Computed values

LuMn2O5 [Pbam] was studied in r2SCAN+U, where its m_e* (DOS) equals 4.4 m_0, its effective density of states at the conduction band edge at 300 K equals 2.3e+20 per cm³, its energy offset of the next same-spin conduction band equals 0.00 eV, its m_h equals 7.1 m_0, its hole DOS mass m_dh equals 7.1 m_0 and its effective density of states in the valence band at 300 K equals 4.7e+20 per cm³. Tl2BeSnF6 [No. 1] was studied in r²SCAN, where its m_e* (DOS) equals 1.9 m_0, its effective density of states at the conduction band edge at 300 K equals 6.7e+19 per cm³, its ΔE to next CB equals 0.73 eV, its m_h equals 2.1 m_0, its hole DOS mass m_dh equals 3.7 m_0 and its effective density of states in the valence band at 300 K equals 1.8e+20 per cm³. RbCaCoH6 [No. 216] was studied in r²SCAN, where its m_e* (DOS) equals 2.0 m_0, its effective density of states at the conduction band edge at 300 K equals 7.3e+19 per cm³, its ΔE to next CB equals 1.78 eV and its energy separation ΔE to the next valence band equals 0.00 eV. Within r²SCAN, BaCu2Ge2O7 [No. 62] is found to have a m_e* (DOS) of 9.3 m_0, an effective density of states at the conduction band edge at 300 K of 7.1e+20 per cm³, an energy offset of the next same-spin conduction band of 0.00 eV, a m_h of 10 m_0, a hole DOS mass m_dh of 14 m_0 and an effective density of states in the valence band at 300 K of 1.3e+21 per cm³. C12H8Br2FeN4 [No. 58] was studied in r2SCAN+rVV10, where its m_e* (DOS) equals 8.4 m_0, its effective density of states at the conduction band edge at 300 K equals 6.1e+20 per cm³, its energy offset of the next same-spin conduction band equals 0.00 eV, its hole DOS mass m_dh equals 17 m_0, its effective density of states in the valence band at 300 K equals 1.7e+21 per cm³ and its VB1–VB2 splitting in the spin channel of the VBM equals 0.00 eV. Within r2SCAN+rVV10, WMo3Se2S6 [No. 187] is found to have a m_e* (DOS) of 2.6 m_0, an effective density of states at the conduction band edge at 300 K of 1.1e+20 per cm³, a ΔE to next CB of 0.00 eV, a m_h of 0.83 m_0, a hole DOS mass m_dh of 1.6 m_0 and an effective density of states in the valence band at 300 K of 5.3e+19 per cm³. Pb2CoTeO6 [No. 148] was studied in r2SCAN+U, where its m_e* (DOS) equals 0.64 m_0, its effective density of states at the conduction band edge at 300 K equals 1.3e+19 per cm³, its energy offset of the next same-spin conduction band equals 0.69 eV, its m_h equals 3.0 m_0, its hole DOS mass m_dh equals 6.7 m_0 and its effective density of states in the valence band at 300 K equals 4.4e+20 per cm³. Within r2SCAN+U, Sr2MnGaO5 [No. 46] is found to have a m_e* (DOS) of 1.6 m_0, an effective density of states at the conduction band edge at 300 K of 5.1e+19 per cm³, an energy offset of the next same-spin conduction band of 2.08 eV, a m_h of 2.5 m_0, a hole DOS mass m_dh of 2.5 m_0 and an effective density of states in the valence band at 300 K of 1e+20 per cm³.